First-principles data

[r2SCAN+rVV10] a Si dangling bond (backed by three Si) near the interface of HfO2 on Si(001), 0.7 Å into the Si from interface 2, the lower (001) face of Si against HfO2, total charge 0, reaction: Si-H + H2O → Si-OH + H2 (remark: one path at one site in one model; an end point may not be fully relaxed; the path dips below its end; not checked against measurements): energy of the final state relative to the neutral passivated site alone and H2O in the gas = -1.74 eV